DFT results

| Crystal | Symmetry | System | Theory | Remark | Result |
|---|---|---|---|---|---|
| Si/Ti-terminated TiSi(210) with one Ti atom 3.1 Å below the surface replaced by N | - | axes b < c < a, N relaxes off the site | r2SCAN+rVV10 on rescaled rev-vdW-DF2 geometries | the same calculation in rev-vdW-DF2 missed its lab check on pure metals | substitution energy of N for Ti (N referenced to gas-phase NH3 minus 3/2 H2, Ti to solid Ti) 3.45 eV; solute segregation energy (zero at the corresponding site 5.1 Å deep, negative where this site is more stable) -0.74 eV |
| single Au adatom on θ-TaN(0001), with a full layer of NH in the places of the next N | - | - | rev-vdW-DF2 | the same calculation in r2SCAN+rVV10 missed its lab check on metal adatoms; an idealized termination | atomic adsorption energy with respect to the isolated atom (negative means binding) -1.263 eV |
| CH3Cl* on the Si-terminated RhSi(011) surface (MnP structure type, axes b < a < c) | - | - | detailed balance with unit sticking on r2SCAN+rVV10//rev-vdW-DF2 | the same calculation in rev-vdW-DF2 missed its lab check on binding energies | log10(k_des/s⁻¹) at 200 °C 9.9; log10(k_des/s⁻¹) at 300 °C 10.6; log10(k_des/s⁻¹) at 400 °C 11.1 |
| H2S adsorbed on bare hexagonal La2O3(0001) | - | molecularly adsorbed at 0.83 per nm² | ωB97M-V//r2SCAN+rVV10 | not checked against measurements; at best metastable, as a reacted form is lower in r2SCAN+rVV10 | binding energy to the surface (negative if bound) -0.38 eV |
| the reaction Mo(CO)6* + O* → Mo(CO)5* + CO2* on Mo(321) | - | - | rev-vdW-DF2 | a lower path, on which other bonds change too, may exist | breaking Mo-C bond distance at the TS 3.39 angstrom; r(C···O) of the newly forming bond in the transition structure 1.69 angstrom; magnitude of the TS imaginary frequency with the slab atoms held fixed 393 1/cm; net Bader charge on the adsorbate in the activated complex -4.15 e; ZPE(TS) − ZPE(reactant state) 0.03 eV |
| amorphous 2:1:1 indium-gallium-zinc oxide | - | O atom (bonded to 3 In; 3.86 Å from the defect) at interstitial H (charge -1; as a hydroxyl; nearest metals Zn at 2.4 Å, Zn at 2.5 Å, In at 2.6 Å, In at 2.8 Å and In at 3.0 Å) | HSE06 on r2SCAN geometries | such values missed their lab check; a learned potential made the glass; metals trap two of the electrons, and in HSE06 such forms are almost never as stable as charge +1 | ¹⁷O quadrupolar coupling constant C_Q 4.78 MHz |
| β-gallia | C2/m | P_{O} center, O site (CN = 3, 2 tetrahedral Ga neighbors), Q = +1, P off-site after relaxation, w/o free-carrier scattering, defect conc. 1E20/cm3 | HSE06 (partly with r2SCAN force constants) + T-matrix and Boltzmann transport | the same calculation in r2SCAN missed its lab check on dopants that give free carriers; the defect's scattering is probably a little low; the longest shear waves are probably too slow | mean inverse phonon lifetime at 1 THz from defect-induced force-constant changes alone 0.34 ns⁻¹ |
| HBr at the β-Si3N4(0001) surface with F and NH densities of 6.0 and 6.0 per nm² | - | molecularly adsorbed at 0.67 per nm² | HSE06-D3//r2SCAN+rVV10 | not checked against measurements | binding energy to the surface (negative if bound) -0.29 eV |
| bare W(110) slab | - | MoCl5 adsorbed on a full inhibitor layer of acetylacetone (enol) (bound by Hacac → C5H7O2* + ½ H2; 2.7 per nm²), less one molecule per cell,, in-plane cell area 1.48 nm² | transition-state theory on r2SCAN+rVV10 | not checked against measurements; with estimated vibrations | Arrhenius parameter Ea of molecular desorption at 400 °C 6.68 eV; log10 A (s⁻¹), molecular desorption, 400 °C 18.7; log10 of the rate coefficient for molecular desorption in s⁻¹ at 250 °C -45.7; log10 of the rate coefficient for molecular desorption in s⁻¹ at 400 °C -31.4; log10 of the rate coefficient for molecular desorption in s⁻¹ at 550 °C -22.3 |
| Ta2NiS5 | Cmcm | r2SCAN structure, axes a < b < c | r2SCAN meta-GGA | without dispersion, so weakly bound layers or chains may lie too far apart; its Fermi surface is small, so slight doping could change this greatly; it has a gap, or nearly one, in some functional, so may be no metal | Sharvin conductance per unit area through the (001) plane 0.0111 ×10¹⁵ S/m²; Sharvin conductance per unit area through the (100) plane 0.0372 ×10¹⁵ S/m²; Sharvin conductance per unit area through the (010) plane 0.00489 ×10¹⁵ S/m²; Sharvin conductance per unit area through the (110) plane 0.0360 ×10¹⁵ S/m²; Sharvin conductance per unit area through the (101) plane 0.0364 ×10¹⁵ S/m²; Sharvin conductance per unit area through the (011) plane 0.00916 ×10¹⁵ S/m² |
| AlCp adsorbed on Al-terminated Al3Ta(110) | - | - | detailed balance with unit sticking on rev-vdW-DF2 | this method missed its lab check on binding energies | log10(k_des/s⁻¹) at 200 °C 1.9; log10(k_des/s⁻¹) at 300 °C 4.4; log10(k_des/s⁻¹) at 400 °C 6.1 |
| alpha-quartz SiO2 | P3221 | Au on Si's site, net spin 1 μB at charge -2 and 0 μB at charge -3, in a metastable form at charge -2 | DD-r2SCAN | an unsure charge correction; one vibration describes it poorly; such values missed their lab check | Huang–Rhys S of the final charge state -2 after a vertical transition at the geometry of charge state -3 67; accepting-mode phonon energy ħΩ for charge state -2, along the -2/-3 configuration coordinate 19 meV; Huang–Rhys S of the final charge state -3 after a vertical transition at the geometry of charge state -2 79; accepting-mode phonon energy ħΩ for charge state -3, along the -2/-3 configuration coordinate 17 meV; emission bandwidth at 0 K for hole capture by a center of charge -3 0.53 eV |
| InEt3 adsorbed on hydroxylated α-Al2O3(0001), with 15.3 bridging OH per nm² | - | coverage 0.73 per nm², intact | HSE06-D3//r2SCAN+rVV10 | not checked against measurements | binding energy to the surface (negative if bound) -1.51 eV |
| gas-phase dissociation ZnMe(OMe)⁺ → ZnMe⁺ + OCH3 | - | - | ωB97M-V//ωB97X-D3(BJ) | not checked against measurements | energy of dissociation at 0 K 1.87 eV |
| gaseous B(O)H⁺ | - | doublet, cation of: hydridooxoboron | ωB97X-D3(BJ) | - | B-O internuclear distance 1.304 angstrom; B-H internuclear distance 1.179 angstrom; bond angle ∠(H–B–O) 180 ° |
| amorphous InGaZnO4 | - | In atom (neighbours O at 2.03, 2.08, 2.09, 2.25 and 2.49 Å; nearest metal Ga at 3.23 Å; 4.23 Å from the defect) at an O vacancy (charge +1; the missing O was bonded to 1 In, 2 Ga and 1 Zn; nearest metals Ga at 1.8 Å, Zn at 2.1 Å, In at 2.3 Å, Ga at 2.3 Å and Ga at 3.4 Å) | r2SCAN meta-GGA | not checked against measurements; a learned potential made the glass; it may ionize in a larger cell; this method's Ga and In couplings were 30 to 70% too small in two measured radicals; the isotropic part lacks core polarization; this form is never the stable one in HSE06 | isotropic ¹¹⁵In HFCC 274 MHz; smallest-magnitude eigenvalue of the In-115 hyperfine matrix 270 MHz; ¹¹⁵In hyperfine coupling tensor principal component (intermediate in magnitude) 270 MHz; largest-magnitude principal value of the ¹¹⁵In hyperfine tensor 281 MHz |
| diamond-cubic germanium | - | diffusion of interstitial Cr, path: the lowest for long-range travel, charge +1 | HSE06 hybrid DFT | the same calculation in r2SCAN missed its lab check | lowest principal value of the elastic dipole difference, saddle point minus orientation-averaged ground state (positive = expansive) 0.1 eV; intermediate principal value of the saddle-point elastic dipole tensor relative to the orientation-averaged ground state (positive = expansive) 3.4 eV; highest principal value of the activation elastic dipole tensor (saddle point minus orientation-averaged ground state, positive for expansion) 3.4 eV |
| zinc-blende ZnS | F-43m | vacancy of S next to interstitial H, in its lowest form at each charge | DD-r2SCAN | the pair may not be bound; not checked against measurements | relaxation volume for q = +3, EF at the VBM 36.4 Å3; relaxation volume of the defect with charge +3, electron chemical potential at the CBM 66.0 Å3; lower bound over defect orientations of the formation energy change per unit tensile biaxial strain in the (001) plane, charge +3, Fermi level at VBM -154 meV/%; upper bound over defect orientations of the formation energy change per unit tensile biaxial strain in the (001) plane, charge +3, Fermi level at VBM -129 meV/%; strain derivative of the defect formation energy for uniaxial stress along [110] (tensile strain positive), charge state +3, EF at the VBM, minimum over defect orientations -83 meV/%; max ∂E_form/∂ε for [110] uniaxial stress, tension positive, maximum taken over orientations, charge state q = +3, εF = VBM -59 meV/% |
| rutile germanium oxide | - | V_{Ge}–F_{O} center, charge -2, spin 1/2, about Cs symmetry, nucleus: O with 2 Ge at 1.91 Å, with the most spin | HSE06 hybrid DFT | - | oxygen-17 hyperfine interaction tensor eigenvalue closest to zero 80.2 MHz; oxygen-17 hyperfine interaction tensor eigenvalue with the middle absolute value 84.0 MHz; ¹⁷O A-tensor eigenvalue of largest magnitude -317 MHz; core-polarisation term of the isotropic ¹⁷O HFCC 113 MHz |
| zincblende aluminum arsenide | - | H_{i} center, charge -1, C2v symmetry, local vibrational mode: the highest of 4 | RPBE at r2SCAN's lattice | the cell may be too small | harmonic frequency calculated in the 64-atom host supercell with one k-point 1098 1/cm |
| amorphous TiO2 with 4.1 OH/nm² | - | reaction O-H* + Ru(EtCp)(NC4H4) → O-Ru(EtCp)* + pyrrole (Ru(EtCp)(NC4H4) = (ethylcyclopentadienyl)(pyrrolyl)ruthenium), 1.46 nm² periodic slab, gas held at 10 Pa | transition-state theory on r2SCAN+rVV10 | this method missed its lab check on sticking probabilities; one patch of a glass that a learned potential made; with estimated vibrations | log10 of the net rate per site in s⁻¹ at 150 °C, ignoring competing reactions 0.9; log10 of the net rate per site in s⁻¹ at 250 °C, ignoring competing reactions 3.2; log10 of the net rate per site in s⁻¹ at 350 °C, ignoring competing reactions 3.3; log10 of the net rate per site in s⁻¹ at 450 °C, ignoring competing reactions 2.7 |
| monoclinic hafnium dioxide | - | Au_{i} center, M_tot = 1 μ_B at q = +2, M_tot = 0 μ_B at q = +1 | DD-r2SCAN | one charge is never the lowest (negative U) | mass-weighted displacement ΔQ between charge states +2 and +1 13.61 amu^½ Å; max. atomic displacement, +2/+1 0.90 angstrom |
| gas-phase reaction cyclo[C(CH2CH3)(SiCl3)CHCHCHCH] → EtCp + SiCl3 | - | - | RPBE//PBE0-D3(BJ) | not checked against measurements | ΔrH(298 K) 209.7 kJ/mol |
| SiO2 on the polar faces of 4H-SiC (model 2) | - | O atom (bonded to 2 Si at 1.61 Å with an angle of 138°; 5.4 Å into the amorphous SiO2 from the interface at the C face (000-1) of 4H-SiC) in a stack | PBEsol ΔSCF on HSE06 geometries | atoms' shifts narrowly missed their lab check; one small model of the interface | ΔBE(O 1s) vs. the amorphous SiO2 interior mean -0.13 eV; O 1s XPS shift (initial-state part, referenced to the average peak position inside the amorphous SiO2 film) -0.12 eV; final-state term of ΔEB(O 1s) relative to the mean line inside the a-SiO2 -0.01 eV |
| a-HfSiO4 | - | one Ar atom, diffusion bottleneck of a single cell, in an Hf4Si2O6 ring, centered 2.01 Å from the closest atom of the guest-free glass, closest contact d(Ar–O) = 2.61 Å | r2SCAN+rVV10 | not checked against measurements; a learned potential made the glass; the top is approximate, as no saddle converged | Ea for permeation (highest transition state on the easiest route through the glass vs. the free gas) 1.42 eV; migration barrier from the lowest-energy site to the highest saddle point on the most favorable path through the glass 1.76 eV; zero-point energy correction to the permeation barrier 0.03 eV |
| O vacancy holding one H in amorphous Ga-Zn oxide (Ga:Zn = 5:1) | - | mean over 17 sites with 3 Ga around the site, Fermi level at the conduction band minimum, against ½O2 and ½H2 | HSE06 hybrid DFT | a learned potential made the glass; not checked against measurements | formation energy of the defect in the +1 charge state 4.16 eV; formation energy of the defect in the -1 charge state 4.32 eV |
| nickel monosilicide | Pnma | vacancy-mediated Ag diffusion, Si-substitutional, in a pair with V_Si, axes chosen so that c > a > b | RPBE on r2SCAN geometries | not checked against measurements | solute–vacancy binding enthalpy at 0 K (positive when the pair is bound) -0.09 eV |
| atomic F adsorbed on bare bixbyite In2O3(111) | - | surface coverage 0.56 /nm² | rev-vdW-DF2//r2SCAN+rVV10 | not checked against measurements | binding energy to the surface (negative if bound) -2.91 eV; adsorption energy relative to ½ F2 -1.73 eV |
| tin replacing one host atom in the outermost plane of the iridium (111) surface | - | - | RPBE on rescaled rev-vdW-DF2 geometries | the same calculation in rev-vdW-DF2 missed its lab check on pure metals | substitution energy E_sub (Sn from solid α-Sn, Ir to solid Ir) -1.21 eV; solute segregation energy (zero at the corresponding site 4.4 Å deep, negative where this site is more stable) -2.04 eV |
| the gas-phase reaction Ti(nBu)Cl3 → TiHCl3 + C4H8 | - | C4H8: 1-butene | ωB97M-V//PBE0-D3(BJ) | not checked against measurements | ΔH_rxn at 298 K 137.1 kJ/mol; Gibbs free energy of reaction at 298 K and 1 bar 88 kJ/mol; Gibbs free energy of reaction at 500 K and 1 bar 52 kJ/mol; Gibbs free energy of reaction at 700 K and 1 bar 16 kJ/mol |
| CH3F adsorbed on Al-terminated θ-CuAl2(001) | - | - | rev-vdW-DF2 | - | adsorption-induced change in zero-point energy 0.02 eV; sum of net atomic Bader charges over the adsorbate -0.10 e; adsorption-induced work function shift Δφ for a surface area of 1.46 nm² per adsorbate -0.46 eV; top harmonic vibrational frequency of the adsorbed species 3074 1/cm |
| Al(CH3)3Cl* dissociation into Al(CH3)2Cl* and CH3* on Rh(111) | - | - | rev-vdW-DF2 | this method puts whole depositions too far uphill; a pose with a barely broken bond is lower | energy of reaction with all species adsorbed separately -1.29 eV |